First-principles data

C4Ge2SiSn (I2_12_12_1, orthorhombic) | HSE | mixing enthalpy with respect to P-4m2 SiGeC2 and P-4m2 SnGeC2: 6.707 meV per atom
SnSi3Ge4C8 (Fmm2) | r²SCAN+D3(BJ)-ATM (remark: doubtful: it includes the strain energy of another functional's geometry) | mixing enthalpy with respect to P-4m2 SiGeC2 and P-4m2 SnGeC2: 13.77 meV per atom